Simulation summary

We ran PBE on rutile TiO2 in P42/mnm (+1.5% biaxial strain in the (001) plane) and found that its strain energy is 4.408 meV per atom and its average in-plane stress (tensile positive) is 4.710 GPa.

When HfTi3Si2Ge2 in Pm (+1% uniaxial strain along [100]) is calculated with PET-OMAD-S (machine-learned potential), the strain energy is 1.174 meV per atom and the uniaxial stress (tension positive) is 2.361 GPa.

We ran SevenNet-0 (machine-learned potential) on Cd3ZnS2Se2 in No. 6 ((001) plane strained biaxially by +2.4%, remaining dimensions unchanged) and found that its strain energy is 10.19 meV per atom and its average in-plane stress (tensile positive) is 2.461 GPa.

When Ta3Mo in P4/mmm (-1.5% biaxial strain in the (001) plane) is calculated with PET-OMAD-S (machine-learned potential), the strain energy is 4.645 meV per atom and the average in-plane stress (tensile positive) is -3.066 GPa.